Calculated properties

## GaAlP2 (P3m1), (11-20) surface, 7.7 Å film
DFT (LDA) results
CBM depth below vacuum: 3.98 eV